crystal & space group & lab value & method & computed band-gap energy [eV] \\
\hline
rhombohedral indium trifluoride & R-3c, #167 & band gap 8.2 eV & HSE06 & 6.32 \\